We ran PBEsol on HgRb$_2$GeSe$_4$ (space group I-4) and found that its CBM effective mass is 0.27 m_0.
When beta-tin (+1.2% biaxial strain in the (100) plane) is calculated with GFN1-xTB (tight binding) (remark: doubtful), the energy relative to the unstrained structure is -126.3 meV per atom and the direction-averaged in-plane stress σ$_{ip}$ (positive for tension) is -8.014 GPa.
When the Mo-Rh-Al compound Mo$_2$RhAl (space group P4/mmm) is calculated with PET-OMAD-S (machine-learned potential) (remark: doubtful: the cell is unstable against strain in DFT), the single-crystal elastic constant C11 is 214.4 GPa, the single-crystal elastic constant C12 is 298.0 GPa, the single-crystal elastic constant C13 is 163.2 GPa, the single-crystal elastic constant C33 is 292.4 GPa and the single-crystal elastic constant C44 is 108.7 GPa.
When Pt$_4$SeS$_3$ (space group I-42m) is calculated with r2SCAN, the volumetric mass density is 10.22 g/cc, the mean nearest-neighbour distance is 2.336 angstrom, the length of lattice vector a is 5.004 angstrom, the lattice constant c is 12.40 angstrom, the average distance between S and its 4 nearest neighbours is 2.337 angstrom and the average distance between Se and its 4 nearest neighbours is 2.399 angstrom.
When SnSi$_4$Ge$_2$C (space group Cm) (-1.5% biaxial strain in the (001) plane) is calculated with PBEsol, the wavenumber of the lowest-lying optical phonon at the Brillouin zone centre (negative if imaginary) is 51.01 cm-1.
We ran PBEsol on the Ta-Mo-W compound TaMoW$_6$ (space group P4/mmm) and found that its wavenumber of the lowest-lying optical phonon at the Brillouin zone centre (negative if imaginary) is 130.6 cm-1, its ρ$_{ab}$ (phonon-limited, 300 K) is 5.298 μΩ·cm, its c-axis ρ$_e$-ph at 300 K is 5.480 μΩ·cm, its electron-phonon mass enhancement parameter λ is 0.207 and its electronic mean free path ℓ at 300 K is 21.39 nm.
When lead diselenide (space group I4/mcm) (+0.75% biaxial strain in the (001) plane) is calculated with r2SCAN (remark: without LO-TO splitting), the highest-frequency Γ mode without LO–TO splitting is 266 cm-1.
We ran PBEsol on rhodium nickel phosphide (RhNiP) (space group F-43m) (remark: without LO-TO splitting) and found that its highest-frequency Γ mode without LO–TO splitting is 353 cm-1.
When MgCd2Ti3Ru3Ir3 (space group Imm2) is calculated with LAK, the DOS within ~0.4 eV of E$_F$ is 0.687 states/eV per atom.
We ran HSE06 on Cs2KMoCl6 (space group Fm-3m) and found that its mean atomic volume is 32.5 A^3/atom.
We ran HSE06 on Cu$_2$BeGeSe$_4$ (space group I-4) and found that its ΔH$_f$ is -0.52 eV atom⁻¹.
We ran r2SCAN on the Cs-Rb-Ca-Bi compound CsRbCa$_2$Bi$_2$ (space group P4mm) and found that its theoretical smallest direct gap is 1.558 eV.
We ran Stillinger-Weber (force field) on cadmium mercury zinc sulfide (Cd$_2$Hg$_2$ZnS$_5$) (space group I-4m2) (-1% biaxial strain in the (001) plane) (remark: without LO-TO splitting) and found that its highest-frequency Γ mode without LO–TO splitting is 435 cm-1.
When Sc2SSe2 (space group Immm) (-1.5% biaxial strain in the (001) plane) is calculated with r2SCAN, the length of lattice vector a is 3.681 angstrom, the b lattice parameter is 5.322 angstrom, the lattice constant c is 11.64 angstrom, the volumetric mass density is 4.076 g/cc, the mean nearest-neighbour distance is 2.622 angstrom and the shortest S–neighbor distance in the first coordination shell is 2.588 angstrom.
We ran PET-MAD-S 1.6 (machine-learned potential) on BiZn$_2$Ba$_2$SbF$_2$ (space group P4mm) (remark: without LO-TO splitting) and found that its highest-frequency Γ mode without LO–TO splitting is 238 cm-1.
We ran r2SCAN on Ti2VMoN2 (space group Imm2) (-2% uniaxial strain along [001]) and found that its DOS within ~0.2 eV of E$_F$ is 0.651 states/eV per atom, its energy relative to the unstrained structure is 2.881 meV per atom and its applied uniaxial stress (σ > 0 for tension) is -3.810 GPa.
When MnTiBaP$_2$O (space group Pmmm) is calculated with PBEsol, the ΔH$_f$ is -1.37 eV atom⁻¹.
When LiRu (space group P-6m2) is calculated with SevenNet-l3i5 (machine-learned potential), the mean atomic volume is 14.1 A^3/atom.
When Pt$_4$AsP$_6$N (space group P1) is calculated with LAK (remark: doubtful), the hole effective mass (harmonic mean over directions) is 0.261 m_0.
When magnesium scandium tin oxide (MgSc$_2$SnO$_6$) (space group R3) (at 4 GPa) is calculated with PBEsol (remark: without LO-TO splitting), the highest-frequency Γ mode without LO–TO splitting is 651 cm-1.
When the Cr-Au compound CrAu$_3$ (space group Pm-3m) is calculated with PBEsol+DMFT (remark: not the ground state), the theoretical band gap is 0.00 eV.
When the Ni-Pt-Cu compound NiPtCu$_2$ (space group C2/m) is calculated with PBEsol, the mean atomic volume is 12.3 A^3/atom.
When CsRb2WO3F3 (space group R3) is calculated with HSE06, the theoretical band gap is 6.14 eV.
We ran r²SCAN+D3(BJ)+SOC on cesium potassium silver antimonide (CsKAgSb) (space group P2$_1$/m) and found that its ΔH$_f$ is -0.49 eV atom⁻¹.